Calculated properties

At the HLE17 level, Mg3GaAlN4 [Cc] shows a calculated largest energy gap near the Fermi level of 2.638 eV and a calculated E_gap (HOMO-LUMO) of 2.638 eV.
According to DFT-PBEsol, Pb substituting for In (site 3 of 3) in In6AlP7 [C2] (1 in 12) (remark: doubtful: it relaxed to a cell whose proportions differ from the given one's by over 8%) has a calculated largest energy gap near the Fermi level of 0.398 eV and a calculated E_gap (HOMO-LUMO) of 0.000 eV.
At the HISS level, Ga replacing Ge (Ga_Ge) (site 4 of 4) in Gd2Ge2O7 (gadolinium digermanate) [P1] (1 out of 8) shows a calculated largest energy gap near the Fermi level of 3.407 eV, a calculated E_gap (HOMO-LUMO) of 2.985 eV, a total magnetization of the cell of 55 μ_B and a largest atomic spin magnetic moment of 6.947 μ_B.
According to DFT-HSE06, Mg3Zn4S5Se2 [R3m] has a calculated largest energy gap near the Fermi level of 3.000 eV and a calculated E_gap (HOMO-LUMO) of 3.000 eV.